{"compound": "Hf2IrCu", "space_group": "P4/mmm", "method": "DFT (r2SCAN)", "colour CIELAB (L*)": 77, "colour CIELAB (a*)": -2, "colour CIELAB (b*)": 11, "colour CIELAB (C*)": 12}
{"compound": "BaCu2P2", "space_group": "I4/mmm", "method": "DFT (r2SCAN)", "colour CIELAB (L*)": 72, "colour CIELAB (a*)": 1, "colour CIELAB (b*)": 1, "colour CIELAB (C*)": 2}
{"compound": "ZnPt2Mg2", "space_group": "No. 71", "method": "DFT (r2SCAN)", "colour CIELAB (L*)": 73, "colour CIELAB (a*)": 0.00, "colour CIELAB (b*)": -2, "colour CIELAB (C*)": 2}
{"compound": "Al4Rh5Fe", "space_group": "No. 123", "method": "DFT (r2SCAN)", "colour CIELAB (L*)": 75, "colour CIELAB (a*)": 1, "colour CIELAB (b*)": -2, "colour CIELAB (C*)": 2}
{"compound": "Ca2Ga3Ge", "space_group": "Cm", "method": "DFT (r2SCAN)", "colour CIELAB (L*)": 78, "colour CIELAB (a*)": -1, "colour CIELAB (b*)": -7, "colour CIELAB (C*)": 7}
{"compound": "Heusler InAg2Dy", "method": "DFT (r2SCAN)", "colour CIELAB (L*)": 80, "colour CIELAB (a*)": -4, "colour CIELAB (b*)": 9, "colour CIELAB (C*)": 9}
{"compound": "ZnAu6Hf2", "space_group": "No. 12", "method": "DFT (r2SCAN)", "colour CIELAB (L*)": 75, "colour CIELAB (a*)": 0.00, "colour CIELAB (b*)": -1, "colour CIELAB (C*)": 1}
{"compound": "Sn2InZn2", "space_group": "No. 127", "method": "DFT (r2SCAN)", "colour CIELAB (L*)": 95, "colour CIELAB (a*)": 0.00, "colour CIELAB (b*)": 0.00, "colour CIELAB (C*)": 1}
{"compound": "Ir3TaMg2", "space_group": "No. 65", "method": "DFT (r2SCAN)", "colour CIELAB (L*)": 75, "colour CIELAB (a*)": 3, "colour CIELAB (b*)": 2, "colour CIELAB (C*)": 3}
{"compound": "La2YPd2", "space_group": "P4/mbm", "method": "DFT (r2SCAN)", "colour CIELAB (L*)": 78, "colour CIELAB (a*)": 0.00, "colour CIELAB (b*)": 3, "colour CIELAB (C*)": 3}
{"compound": "RhY8Ge3Te4", "space_group": "No. 166", "method": "r2SCAN+rVV10", "colour CIELAB (L*)": 67, "colour CIELAB (a*)": 5, "colour CIELAB (b*)": 0.00, "colour CIELAB (C*)": 5}
{"compound": "Ta3Ti3Ge4", "space_group": "No. 38", "method": "DFT (r2SCAN)", "colour CIELAB (L*)": 76, "colour CIELAB (a*)": 1, "colour CIELAB (b*)": 3, "colour CIELAB (C*)": 3}
{"compound": "Sn2MoNb4Si", "space_group": "No. 140", "method": "DFT (r2SCAN)", "colour CIELAB (L*)": 80, "colour CIELAB (a*)": 0.00, "colour CIELAB (b*)": 5, "colour CIELAB (C*)": 5}
{"compound": "Sc2Sn3", "space_group": "Fdd2", "method": "DFT (r2SCAN)", "colour CIELAB (L*)": 81, "colour CIELAB (a*)": 1, "colour CIELAB (b*)": 0.00, "colour CIELAB (C*)": 1}
{"compound": "InPt3Ca2Si4", "space_group": "No. 115", "method": "DFT (r2SCAN)", "colour CIELAB (L*)": 74, "colour CIELAB (a*)": 7, "colour CIELAB (b*)": 11, "colour CIELAB (C*)": 13}
{"compound": "Cu2Y3B2N3", "space_group": "No. 139", "method": "DFT (r2SCAN)", "colour CIELAB (L*)": 57, "colour CIELAB (a*)": 16, "colour CIELAB (b*)": 3, "colour CIELAB (C*)": 16}
{"compound": "Ga3IrSc3Si2", "space_group": "No. 189", "method": "DFT (r2SCAN)", "colour CIELAB (L*)": 75, "colour CIELAB (a*)": 3, "colour CIELAB (b*)": -3, "colour CIELAB (C*)": 5}
{"compound": "AuAgPd6", "space_group": "No. 123", "method": "DFT (r2SCAN)", "colour CIELAB (L*)": 84, "colour CIELAB (a*)": 0.00, "colour CIELAB (b*)": 4, "colour CIELAB (C*)": 4}
{"compound": "Al2Ni7Sc3", "space_group": "No. 166", "method": "DFT (r2SCAN)", "colour CIELAB (L*)": 80, "colour CIELAB (a*)": 2, "colour CIELAB (b*)": 4, "colour CIELAB (C*)": 5}
{"compound": "Ir2Np", "space_group": "No. 227", "method": "DFT (r2SCAN)", "colour CIELAB (L*)": 83, "colour CIELAB (a*)": 1, "colour CIELAB (b*)": 2, "colour CIELAB (C*)": 2}
{"compound": "RuNiYGe2", "space_group": "No. 119", "method": "DFT (r2SCAN)", "colour CIELAB (L*)": 71, "colour CIELAB (a*)": 7, "colour CIELAB (b*)": 1, "colour CIELAB (C*)": 7}
{"compound": "IrNb2Se6", "space_group": "No. 12", "method": "r2SCAN+rVV10", "colour CIELAB (L*)": 67, "colour CIELAB (a*)": -1, "colour CIELAB (b*)": -3, "colour CIELAB (C*)": 3}
{"compound": "Ca2AgN", "space_group": "R3m", "method": "DFT (r2SCAN)", "colour CIELAB (L*)": 70, "colour CIELAB (a*)": 3, "colour CIELAB (b*)": 3, "colour CIELAB (C*)": 4}
{"compound": "CoNb", "space_group": "No. 62", "method": "DFT (r2SCAN)", "colour CIELAB (L*)": 82, "colour CIELAB (a*)": 2, "colour CIELAB (b*)": 1, "colour CIELAB (C*)": 2}
{"compound": "Al3Ru2", "space_group": "No. 139", "method": "DFT (r2SCAN)", "colour CIELAB (L*)": 70, "colour CIELAB (a*)": -1, "colour CIELAB (b*)": 3, "colour CIELAB (C*)": 3}
{"compound": "Al2Co9Nb", "space_group": "No. 123", "method": "DFT (r2SCAN)", "colour CIELAB (L*)": 79, "colour CIELAB (a*)": 4, "colour CIELAB (b*)": 0.00, "colour CIELAB (C*)": 4}
{"compound": "Pt2MoSi3", "space_group": "No. 26", "method": "DFT (r2SCAN)", "colour CIELAB (L*)": 72, "colour CIELAB (a*)": 3, "colour CIELAB (b*)": 0.00, "colour CIELAB (C*)": 3}
{"compound": "Zn2Rh2LaB", "space_group": "No. 123", "method": "DFT (r2SCAN)", "colour CIELAB (L*)": 75, "colour CIELAB (a*)": 1, "colour CIELAB (b*)": 1, "colour CIELAB (C*)": 1}
{"compound": "ScZrGa4", "space_group": "Imm2", "method": "DFT (r2SCAN)", "colour CIELAB (L*)": 77, "colour CIELAB (a*)": 1, "colour CIELAB (b*)": -1, "colour CIELAB (C*)": 2}
{"compound": "Ag2ZrHf3", "space_group": "No. 99", "method": "DFT (r2SCAN)", "colour CIELAB (L*)": 77, "colour CIELAB (a*)": 2, "colour CIELAB (b*)": -4, "colour CIELAB (C*)": 5}
{"compound": "Rh4Mn3Sb", "space_group": "No. 139", "method": "DFT (r2SCAN)", "colour CIELAB (L*)": 76, "colour CIELAB (a*)": -2, "colour CIELAB (b*)": 7, "colour CIELAB (C*)": 7}
{"compound": "ZnNi2Fe", "space_group": "No. 139", "method": "DFT (r2SCAN)", "colour CIELAB (L*)": 83, "colour CIELAB (a*)": -1, "colour CIELAB (b*)": -1, "colour CIELAB (C*)": 2}